| crystal | symmetry | system | functional | result |
|---|---|---|---|---|
| anti-ThCr2Si2-type Gd2BiO2 | - | -2% equibiaxial strain in (001) | HSE06 | density of states within about 0.2 eV of the Fermi energy 0.101 states/eV per atom; spin polarization near EF -1.32 %; maximum atom-resolved spin moment 6.926 Bohr magnetons; E_strained − E_unstrained 9.695 meV/atom; average in-plane stress (tensile positive) -3.854 GPa |
| MnNiGe4 | P4/mmm | - | r²SCAN | density of states within about 0.2 eV of the Fermi energy 0.353 states/eV per atom; spin polarization near EF 5.41 %; maximum atom-resolved spin moment 3.358 Bohr magnetons |